Computed values

Formula	System	Functional	Remark	Result
an O vacancy holding one H in amorphous Ga2O3	Fermi level at the conduction band minimum, against ½O2 and ½H2	r2SCAN	a learned potential made the glass; not checked against measurements	formation energy spread (1σ) over sites at charge +1 0.37 eV; formation energy spread (1σ) over sites at charge -1 0.38 eV
ferroelectric orthorhombic HfO2	Mg interstitial (Mg_{i})	DD-RSH-CAM	this charge state isn't settled	minimum Mg–O interatomic distance in charge state -2 1.93 angstrom
decomposition of surface-bound CHC(O)CHCO to surface-bound CC(O)CHCO and hydrogen adatom on Ru(10-11)	-	RPBE//rev-vdW-DF2	-	activation barrier relative to the adsorbed reactant 0.58 eV
an isolated pair of neutral As and Bi atoms	lowest electronic state found, relative to the separate atoms	scalar-relativistic LDA	not checked against measurements; lacks spin-orbit coupling, which matters here	interaction energy at a separation of 1.1 Å 146.5 eV; interaction energy at a separation of 1.2 Å 93.46 eV; interaction energy at a separation of 1.3 Å 59.89 eV; interaction energy at a separation of 1.4 Å 38.04 eV; interaction energy at a separation of 1.5 Å 23.49 eV; interaction energy at a separation of 1.6 Å 13.67 eV
Si0.5Ge0.5(100)-(2×1), with one H on each dimer atom	etch step (*Si)2GeF2 + HF(g) → (*Si)GeF3 + *SiH (HF breaking the Ge-Si back bond; once the site has reacted with 1 HF), at a site where one Ge atom starts bonded to F at 1.74, F at 1.76, Si at 2.39, Si at 2.39 Å, 1.22 nm² cell	ωB97M-V//r²SCAN+rVV10 with a CCSD(T) cluster correction	r2SCAN+rVV10 missed its lab check on barriers; one random arrangement of the alloy	intrinsic activation energy (relative to the adsorbed reactant) 2.34 eV; transition state energy with respect to the separated reactants 1.93 eV; E_b,rev 2.19 eV
the reaction NH3* → NH2* + H* on Co(0001)	-	optB88-vdW//rev-vdW-DF2	not checked against measurements	reaction energy at infinite separation of the adsorbed species -0.04 eV
adsorbed aluminum cluster of 2 atoms on clean α-Al2O3(0001)	lowest-energy structure found, unreacted with the surface	r²SCAN+rVV10	this method missed its lab check	average adatom–adatom binding energy per atom of the cluster, isolated-adatom reference (positive = attractive) -0.12 eV; adatom detachment energy (one atom, final state an isolated adatom) -0.24 eV; formation energy per atom relative to the bulk metal 0.97 eV; E_b/n relative to isolated gas-phase atoms (positive = bound) 2.77 eV
amorphous SiO2 surface bearing 4.1 Si-CH3 groups per square nanometer	etch step (*O)3Si(CH3) + HCl(g) → (*O)2SiCl(CH3) + *OH (HCl breaking the Si-O back bond), at the Si atom initially coordinated to three O at 1.62, 1.64 and 1.67 Å and one C at 1.85 Å, breaking the 1.62 Å bond, 1.45 nm² supercell	r²SCAN+rVV10	one patch of a glass that a learned potential made; one site of one small amorphous model	zero-point energy correction to the adsorption energy prior to reaction 0.05 eV